Computed values

GGA-PBE gives BaPbSO6 (F-43m, no. 216) a density of states within about 0.2 eV of the Fermi energy of 1.323 states/eV per atom. PBE+D3(BJ) gives Sb substituting for Sn (site 3 of 5) in Sn5Ge4Si (Cm) (1 in 15) a density of states within about 0.4 eV of the Fermi energy of 0.147 states/eV per atom. AM05 predicts that HgZn2O3 (Cm, no. 8) (remark: doubtful: the gap is so narrow that the bands may be crossed or inverted) has a theoretical bandgap of 0.02 eV. TPSS predicts that Hf3ZrO8 (P1) (remark: doubtful: it includes the strain energy of another functional's geometry) has an energy relative to the composition-weighted average of HfO2 and ZrO2 in their Pca21 forms of 0.383 meV/atom. rev-vdW-DF2 gives HfNbC2(11-20) (R-3m, no. 166) (4.8 Å film) a work function of 4.08 eV. GGA-PBEsol gives YCoNi4 (Cmmm, no. 65) an E_f of -0.26 eV/atom. r²SCAN predicts that Ga_In in LiIn3 (Pm-3m, no. 221) (1 in 24) has a density of states within about 0.4 eV of the Fermi energy of 0.336 states/eV per atom. PET-OMat-S (machine-learned potential) predicts that C54 TiSi2(010) (Fddd, no. 70) (8.2 Å film) has a surface formation energy of 1.85 J/m².